When the reaction Ta-N-H* + TiCl4 → Ta-N-TiCl3* + HCl (next cycle's ligand exchange; following N-H* + TaCl5 → N-TaCl4* + HCl and then N-TaCl4* + NH3 → N-TaCl3(NH2)* + HCl and then N-TaCl3(NH2)* + NH3 → N-TaCl2(NH2)2* + HCl and then N-TaCl2(NH2)2* + NH3 → N-TaCl(NH2)3* + HCl and then N-TaCl(NH2)3* + NH3 → N-Ta(NH2)4* + HCl; the grafted Ta is bonded to one NH of the surface) on (0001) surface of β-Si3N4 covered with NH2 (6.0 nm⁻²) and NH (6.0 nm⁻²) (lateral cell size 1.50 nm²) is calculated with r2SCAN+rVV10, the zero-point correction to the reaction energy (from the separated reactants to the separated products) is -0.09 eV.
We ran ωB97X-D3(BJ) on the pre-abstraction complex for RuCl2(CO)3 + CH3 → RuCl(CO)3 + CH3Cl (gas phase) (in the doublet electronic state) and found that its entropy at 298 K and 1 bar relative to the separated reactants is -135.2 J/(mol K), its Ru-C distance (additional bond between the two reactants) is 2.10 Å, its Ru-C Mayer bond order (additional bond between the two reactants) is 0.96, its total Hirshfeld charge on the first reactant's atoms is 0.12 e and its net spin population on the first reactant's atoms is 0.99.
When the reaction Ni(iPr-dad)2(g) + 2 SiH2Cl2(g) → NiSi2(s) + 2 iPr-dad(g) + 4 HCl(g) (iPr-dad: 1,4-diisopropyl-1,4-diazabutadiene) is calculated with ωB97M-V with measured sublimation enthalpies and rev-vdW-DF2's formation energy of the solid (remark: this method missed its lab check), the reaction enthalpy at 298 K is 1.98 eV.
We ran r2SCAN with a full core hole on an O atom (neighbours Ga at 1.85 Å (which has 4 O), Ga at 1.87 Å (4 O), Ga at 1.91 Å (5 O); 2.41 Å from the defect) at an O vacancy (charge +2; the missing O was bonded to 1 In and 3 Ga; nearest metals Ga at 2.1 Å, Ga at 2.2 Å, Ga at 2.3 Å, In at 2.5 Å and Ga at 3.1 Å) in amorphous phase of In-Ga-Zn-O with 1:4:1 cation stoichiometry (convolved with a 1 eV broadening function, energies calibrated on the observed peak of ZnO) (remark: not checked against measurements; a learned potential made the glass; includes a lasting rearrangement of the glass) and found that its peak cross-section of the O K-edge absorption (1st of 2 peaks) is 1.14 Mb and its peak cross-section of the O K-edge absorption (2nd of 2 peaks) is 1.00 Mb.
We ran r2SCAN on HSE06 geometries on Hg substituting for Si in low quartz (silicon dioxide) (charge -1, spin 1/2, about C2 symmetry, nucleus: O with 2 Si at 1.62 to 1.63 Å, 4.41 Å from the atom with the most spin, mean of 2 alike) (remark: in a test radical the isotropic part was over 25% off the all-electron value) and found that its isotropic ¹⁷O hyperfine coupling a is -1.42 MHz and its axial ¹⁷O hyperfine coupling b (A∥ = a + 2b) is -2.82 MHz.
We ran r2SCAN+rVV10 on the reaction O-H* + InMe3 → O-InMe2* + CH4 (first ligand exchange) on hydroxylated Al2O3(0001) of the α phase, with 5.1 terminal and 5.1 bridging OH groups per nm² (lateral cell size 1.37 nm²) and found that its H-C distance at the transition state (a bond that the reaction forms) is 1.50 Å, its In-O distance at the transition state (a bond that the reaction forms) is 2.31 Å, its O-H distance at the transition state (a bond that the reaction breaks) is 1.19 Å, its In-C distance at the transition state (a bond that the reaction breaks) is 2.37 Å and its lower bound on the transition state's imaginary frequency is 1054 cm-1.
We ran HSE06 on r2SCAN+rVV10 geometries on antipolar orthorhombic (Pbca) ZrO2 doped with 6.25 cat.% Sr, charge-compensated by oxygen vacancies on 3.12% of the O sites (epitaxially strained to the (001) plane of the polar phase at -2% biaxial strain, in its own lowest-energy orientation, single Zr30Sr2O62 SQS) (remark: not checked against measurements) and found that its highest filled level relative to the polar Pca21 film's (aligned at the anions) is -0.13 eV and its lowest empty level relative to the polar Pca21 film's (aligned at the anions) is 0.09 eV.
When the gas-phase abstraction TaH3Cp2 + O → TaH2Cp2 + OH is calculated with r2SCAN-D4 on a saddle from the learned potential OrbMol-v2 (remark: not checked against measurements; DFT didn't confirm this saddle; strong spin-orbit coupling is left out), the transition-state electronic energy relative to the separated reactants (triplet path) is -105.0 kJ/mol.
We ran G0W0 from r2SCAN + r2SCAN relaxation energies on a Mo interstitial defect in ordered inverse spinel zinc orthostannate (P4_122, no. 91) (remark: a lower state may be missing; less sure for a partly filled d or f shell; an unsure finite-size correction; a charge may not be stable; the host's gap may be too narrow; not converged with the cell's size; not checked against measurements) and found that its transition level above valence band (+6/+5) is 1.05 eV.
When a Si atom (in H7NSi3; bonded to 3 H and N) of reacted trisilylamine (split into H7NSi3 (on N) and 2 × H (on Al)) on clean (10-10)-oriented AlN surface (adsorbed at a surface density of 1.08 × 10¹⁴ per cm²) is calculated with HSE06 ΔSCF on r2SCAN+rVV10 geometries (remark: its lab check passed, but had no case like this; other products may be lower), the core-level Si 2p3/2 binding energy (from the vacuum level of the adsorbate-free surface, calibrated to one measured line) is 106.30 eV.
When Ga substituting for Al in platinum dialuminide (Fm-3m, no. 225) is calculated with optB86b-vdW on r2SCAN geometries (remark: not checked against measurements), the solution energy (against bulk Ga and bulk Al) is 0.48 eV.
When the IrClF5···HCl precursor complex on the gas-phase protolysis pathway to IrCl2F4 + HF (quartet electronic state) is calculated with ωB97M-V//ωB97X-D3(BJ) (remark: not checked against measurements; strong spin-orbit coupling is left out), the enthalpy at 298 K relative to the separated reactants is -7.9 kJ/mol.
When the complex formed by N substituting for C and B substituting for C in 3C-silicon carbide (F-43m, no. 216) (3C polytype, charge +1, spin 1/2, about Cs symmetry, nucleus: C with 4 Si at 1.89 to 1.90 Å, 3.07 Å from the atom with the most spin, mean of 2 alike) is calculated with r2SCAN on HSE06 geometries, the net spin on the atom (in its Voronoi cell) is 0.080 electrons.
When an O atom (bonded to 2 In and 1 Zn; 3.57 Å from the defect) at an O vacancy holding one H (charge +1; as H on metal; the missing O was bonded to 2 In and 2 Zn; nearest metals Zn at 1.9 Å, In at 2.1 Å, In at 2.2 Å, Zn at 2.3 Å and Zn at 3.0 Å) in non-crystalline In-Zn oxide of metal composition In:Zn = 1:1 is calculated with LAK on r2SCAN geometries (remark: such values missed their lab check; a learned potential made the glass), the quadrupole coupling C_Q of ¹⁷O is 4.57 MHz.
When interstitial O in a non-crystalline In-Ga-Zn mixed oxide (In:Ga:Zn = 2:3:1 by moles of metal) (site hosting a peroxide anion at net defect charge 0, cation–O distances 1.97 Å (Ga), 2.33 and 2.57 Å (both In) for one atom, 2.28 and 2.43 Å (both In) for the other) is calculated with DD-PBE0 (remark: a learned potential made the glass; not checked against measurements, and a related check on crystals missed; a single hole may be bound too weakly; one site in one model), the effective correlation energy U is -0.54 eV.
When a C atom (in C2H6N; bonded to 3 H and N; C-N 1.45 Å; one of 2 alike) of the adsorbed product of the step Hf(NMe2)3* → Hf(NMe2)2* + NMe2* (earlier: Hf(NMe2)4 dissociates at its bond to NMe2) on bare a-InGaZnO4 (adsorbed at a surface density of 0.86 × 10¹⁴ per cm²) is calculated with PBEsol ΔSCF on r2SCAN+rVV10 geometries (remark: not checked against measurements; one small patch, and a learned potential made the glass; the product may have lower forms), the core-level C 1s binding-energy shift (relative to C bonded to 3 H and N in gaseous Hf(NMe2)4, a mean over 8 such atoms) is -0.01 eV.
When the complex formed by Sn substituting for Ga and Fe substituting for Ga in beta-gallium(III) oxide (C2/m, no. 12) (lowest-energy structure taken separately for each charge) is calculated with DD-r2SCAN (remark: not checked against measurements), the relaxation volume (charge 0) is 10.6 Å³.
When MoOCl4 adsorbed on bare Ge(100), with buckled dimers (p(2×2)) (coverage 0.78 per nm², intact) is calculated with r2SCAN+rVV10 (remark: at best metastable, as a reacted form is lower in r2SCAN+rVV10), the net Bader charge on the adsorbate is -1.10 e and the vacuum level shift on adsorption is 0.38 eV.
When an intermediate of the gas-phase ligand exchange ZrHCl3 + BH3 → ZrH2Cl2 + BH2Cl (singlet, with both the old and the new bonds) is calculated with ωB97X-D3(BJ), the B-Cl distance (bond that the reaction forms) is 1.95 Å and the B-Cl Mayer bond order (bond that the reaction forms) is 0.76.
We ran RPA@PBEsol//r2SCAN+rVV10 on the reaction HBr(g) → HBr(surface, split or whole) on tetragonal SrTiO3(001) with a SrO top layer, initially bare, after 5.0 HBr per nm² are adsorbed (A = 1.21 nm² per surface cell) (remark: not checked against measurements; a rebuilt layer, which a real surface needn't reach) and found that its mean reaction energy (from zero up to this coverage) is -2.10 eV.
We ran LC-ωPBE-D3(BJ)/SMD//B3LYP-D4 on the H3O⁺-promoted hydrolysis of the Si–N bond of the Si3N4 model cluster Si(NH2)3-NH2 in water (microsolvated by 6 extra waters, 1 mol/L etchant, associative route) (remark: this method missed its lab check) and found that its Gibbs energy of the reactant complex relative to the separated reactants (25 °C) is -27.4 kJ/mol, its Gibbs energy of the first transition state relative to the separated reactants (Si-O forms, 25 °C) is -13.3 kJ/mol, its Gibbs energy of the first intermediate relative to the separated reactants (adduct, 25 °C) is -37.0 kJ/mol, its Gibbs energy of the second intermediate relative to the separated reactants (adduct, 25 °C) is -18.0 kJ/mol, its Gibbs energy of the third intermediate relative to the separated reactants (adduct, 25 °C) is -95.7 kJ/mol and its Gibbs energy of the fourth transition state relative to the separated reactants (Si-N breaks, 25 °C) is -52.4 kJ/mol.
When Si2Cl6/Si-terminated NbSi2(10-12) with an F precoverage of 13.7 nm⁻² (lateral cell area: 1.53 nm²) is calculated with rev-vdW-DF2 (remark: this method missed its lab check on clean surfaces; the surface itself rearranges; may include a further rebuilding of the surface), the adsorption energy (negative if bound) is -0.53 eV and the change in adsorption energy from the clean surface (positive if weaker) is 0.00 eV.
When OH on Cp-precovered Ir(111) (1.9 Cp/nm²) (lateral cell area: 1.61 nm²) is calculated with r2SCAN+rVV10//rev-vdW-DF2 (remark: the same calculation in rev-vdW-DF2 missed its lab check on clean surfaces; the layer has a lower arrangement that the search missed; the clean surface's cell may differ in width), the change in adsorption energy from the clean surface (positive if weaker) is -0.08 eV.
When the complex formed by a H interstitial defect and Cl substituting for Se in 2H-tungsten diselenide (P6_3/mmc, no. 194) (2H polytype, at the measured lattice, charge -1, Cs symmetry, local vibrational mode: the 3rd highest of 3) is calculated with r2SCAN, the share of the mode's kinetic energy (on the defect's H) is 0.99 and the angle of the motion from the c axis (for the defect's H) is 79 degrees.